When Co3GeRuSi3 (R3) is calculated with GGA-PBEsol, the mean atomic volume is 11.5 Å³ per atom.

We ran r²SCAN on Ca6Co4O15Y2 (C2) and found that its magnetization M is 0.00 μ_B/atom.

We ran r²SCAN on RbKCl2 (P4/mmm) (+1% uniaxial strain along [100]) and found that its lowest optical-branch frequency at the BZ center (negative for an imaginary mode) is 46.05 cm⁻¹, its average ε∞ is 2.239 and its static refractive index n(0) averaged over directions is 1.496.

We ran r²SCAN on CuGaO8W2 (C2/c) ((100) in-plane biaxial strain of +2%) and found that its mean atomic volume is 11.0 Å³ per atom.

When CRh3Y (Pm-3m) (-1.5% uniaxial strain parallel to [111]) is calculated with GGA-PBEsol (remark: without LO-TO splitting), the maximum zone-center phonon frequency (no LO-TO splitting) is 394 cm⁻¹.

We ran MACE-MPA-0 (machine-learned potential) on LiCuH2 (R-3m) (started as C2/m) (remark: without LO-TO splitting) and found that its maximum zone-center phonon frequency (no LO-TO splitting) is 1844 cm⁻¹.

When BaO3Ti (R3m) is measured, the static permittivity is 500 (trigonal, 173 to 203 K, approximate, below 1e8 Hz). When rhombohedral BaO3Ti (R3m) is calculated with GGA-PBE, the total (electronic + ionic) dielectric constant is 31.5.

We ran r²SCAN on MoSi6W2 (C222) (+1.6% biaxial strain in (100), no Poisson relaxation) (remark: doubtful: the gap is so narrow that the bands may be crossed or inverted) and found that its calculated energy gap is 0.02 eV.